amorphous InGaZnO₄ quenched at 3 K/ps, O atom (of a hydroxyl; neighbours Ga at 2.04 Å (which has 5 O), Zn at 2.16 Å (5 O), In at 2.18 Å (6 O); H at 1.001 Å; 1.0 Å from the defect) at interstitial H (charge +1; as a hydroxyl; nearest metals Zn at 2.3 Å, Ga at 2.4 Å, Zn at 2.4 Å, In at 2.6 Å and Zn at 2.7 Å), 1 eV broadening, energies calibrated against the measured ZnO peak; r²SCAN with half a core hole (remark: not checked against measurements; a learned potential made the glass); peak absorption cross section at the oxygen K edge (1st peak out of 3) 0.85 Mb; oxygen K-edge photoabsorption cross section at peak 2 of 3 1.36 Mb; O K-edge XANES intensity at the top of peak 3 of 3 (as a cross section) 1.29 Mb